Crystal; Space group; Case; Method; Remark; Electron affinity (EA) [eV]; experiment
Ba2PI(11-20) slab; R-3m, #166; 11.7 Å thick film; vdW-DF-C09; -; 1.37; -
boron monoselenide; R3m, #160; ultrathin sheet, 1-layer; rVV10; -; 3.14; -
HfP2O6F2; P-3m1, #164; ultrathin sheet, 3-layer stack; r²SCAN+D3(BJ)-ATM; -; 2.80; -
Mg2Zn3S2Te3; R3m; (11-20) surface, 8.4 Å film; LDA; -; 3.51; -
InB3N4(11-20) slab; P3m1, #156; 5.5 Å thick film; r²SCAN+SOC; doubtful: the cells may differ in a second way, such as a distortion that only some of them made, so their differences needn't come from the stated change; 3.95; -
Zn5Se2Te3(100) slab; Imm2, #44; 8.3 Å thick film; LDA; -; 3.62; -
NaCoNi2O6 (sodium cobalt nickel oxide); C2/m, #12; (100) surface plane, 9.3 Å thick film; r2SCAN; -; 6.39; -
SrCaZnAs2 (strontium calcium zinc arsenide); Cmc21, #36; (100) surface plane, 8.5 Å thick film; r2SCAN; -; 2.87; -
americium(III) oxychloride(100) slab; P4/nmm, #129; 9.9 Å thick film; HSEsol; doubtful; 3.20; -
CdSn3Se4 (cadmium tin selenide); R-3m, #166; (10-10) surface plane, 4.8 Å thick film; HISS; doubtful: the cells may differ in a second way, such as a distortion that only some of them made, so their differences needn't come from the stated change; 3.93; -
Al3BN2P2(11-20) slab; P3m1, #156; 8.2 Å thick film; SCAN+rVV10; -; 3.60; -
h-boron nitride; P63/mmc, #194; ultrathin sheet, 5-layer stack; HSEsol; -; 1.21; BN (cubic, F-43m): electron affinity -0.3 eV